First-principles data

clean NiAl(110) surface, C atom (bonded to 3 H and C) of intact adsorbed HNEtMe, adsorbed at a surface density of 1.08 × 10¹⁴ per cm² by r2SCAN on r2SCAN+rVV10 geometries -> ground-state Bader charge of C 0.01 e
surface reaction CH<sub>2</sub>C* + O* ⟶ CHC* + OH* on the Mo(111) slab by harmonic transition-state theory on RPBE//rev-vdW-DF2 -> log10 of the forward rate constant in s⁻¹ at 200 °C, per site at unit coverages 4.5, log10 of the forward rate constant in s⁻¹ at 300 °C, per site at unit coverages 5.9, log10 of the forward rate constant in s⁻¹ at 400 °C, per site at unit coverages 7.0, log10 of the backward rate constant in site⁻¹ s⁻¹ at 300 °C and unit coverages 4.6
a 6-atom Ru cluster on bare θ-TaN(0001), ending in Ta, lowest heaped or upright form by GGA-PBEsol -> shortest Ru-Ru distance in the cluster 2.34 angstrom, shortest bond length to surface Ta 2.43 angstrom, cluster charge by Bader (QTAIM) partitioning -2.87 e, Hirshfeld-partitioned net spin moment on the supported cluster 0.0 Bohr magnetons, adhesion energy from a single-point free-cluster reference at the supported geometry (positive if bound) 22.99 eV
*SiClF<sub>3</sub> → *SiClF<sub>2</sub> + *F on t-WSi<sub>2</sub>(112) (tetragonal phase, Si-terminated) by optB88-vdW//rev-vdW-DF2 (remark: not checked against measurements) -> reaction energy relative to isolated adsorbed species, without coadsorbate interactions -1.11 eV